Computed values

Formula & Symmetry & Method & Result \\
\hline
C$_{14}$H$_{24}$N$_2$O$_{16}$S$_2$ & P$\bar{1}$ & r²SCAN+rVV10 & valence-band separation E$_{v1}$ − E$_{v2}$ 0.09 eV \\
K$_5$HF$_4$ & R$\bar{3}$m & HSE & calculated min. direct gap 5.78 eV; calculated E$_{gap}$ with SO coupling 4.64 eV \\
Ca$_2$Ni$_3$RhGe$_4$ & P$\bar{4}$m2 & r²SCAN & width of the hyperbolic frequency range 0.00 eV; mean ε2 over 800–2500 nm (interband only, no Drude term) 43 \\
Ac2TlIn & Fm-3m & r²SCAN & interband ε$_2$ at 3 eV 6.4; interband ε$_2$ at 5 eV 3.5 \\
MgV$_2$Ru$_3$ & P4/mmm & r²SCAN & calculated energy gap 0.00 eV \\
Ir3Te2Se4 & C2/m & r²SCAN & bulk resistivity times mean free path along the axis where the product is largest 106 ×10⁻¹⁶ Ω m² \\
KEu(CO$_3$)$_2$ & C2/c & r²SCAN & principal EFG component V$_{zz}$ at the K site -0.71 ×10²¹ V/m²; quadrupole asymmetry parameter for potassium 0.58; magnitude of C$_Q$(K) 1.04 MHz; highest zero-field quadrupole resonance frequency of the K nuclei 0.549 MHz; principal EFG component V$_{zz}$ at the C site 2.91 ×10²¹ V/m²; quadrupole asymmetry parameter for carbon 0.28 \\
IrAgZn2 & P4/mmm & r²SCAN & bulk resistivity times mean free path along the axis where the product is largest 19.4 ×10⁻¹⁶ Ω m² \\
Mg6AgZn2 & P-3m1 & r²SCAN & Re(ε) at 633 nm -32; dielectric loss factor ε″ at 633 nm wavelength 19 \\
Ba$_2$Pd$_2$Bi & Immm & r²SCAN+rVV10 & intraband plasma frequency 3.27 eV; square root of the mean-square Fermi velocity 5.01 ×10⁵ m/s; figure of merit ρ$_{0λ}$ 24.7 ×10⁻¹⁶ Ω m²; minimum plasma frequency 1.52 eV; highest plasma frequency ω$_p$ in any direction 4.52 eV; ρ$_{0λ}$ along the best axis 13.8 ×10⁻¹⁶ Ω m² \\
CaNi2As2 & I4/mmm & r²SCAN & bulk resistivity times mean free path along the axis where the product is largest 14.3 ×10⁻¹⁶ Ω m² \\
Sc2HfZnN & P4/mmm & r²SCAN & interband ε$_2$ at 3 eV 15; interband ε$_2$ at 5 eV 5.3 \\